Simulation summary

Within r²SCAN, an O atom (bonded to 1 In, 1 Ga and 1 Zn; 3.67 Å from the defect) at an O vacancy (charge +2; the missing O was bonded to 2 In, 1 Ga and 1 Zn; nearest metals Ga at 2.2 Å, Zn at 2.4 Å, In at 2.4 Å, In at 3.0 Å and Zn at 3.4 Å) in amorphous InGaZnO4 (a-InGaZnO4) (remark: not checked against measurements; a learned potential made the glass; without the cell's charged background, about 0.2 eV higher per unit of positive charge; with the core hole its sign may differ) is found to have an initial-state chemical shift of the O 1s binding energy from its mean in the defect-free film of -0.58 eV and an O 1s binding energy shift without final-state effects, relative to the same atom in the absence of the defect of -0.01 eV.
Within PBEsol, the band of the antisymmetric C-H stretch of CH3 bonded to N (the 3rd highest in wavenumber of 3 such; 2 modes per cell) at the reacting site after the step O-H* + Mo(NtBu)2(NMe2)2 → O-Mo(NtBu)2(NMe2)* + HNMe2 on hydroxylated (101) face of α-cristobalite SiO2 with 4.9 OH nm⁻² present as single silanols (simulation cell of 1.6 nm²) (remark: the product may have lower forms) is found to have an avg. bond length (stretching bonds) of 1.109 Å.